When GePb$_3$Se$_4$ in I4/mmm is calculated with GW (G0W0 from r²SCAN), the calculated smallest direct gap is 0.703 eV and the median energy of the optical transitions is 2.933 eV.

We ran PBEsol on CoMo$_7$ in R-3m (remark: not the ground state) and found that its bulk modulus is 266 GPa.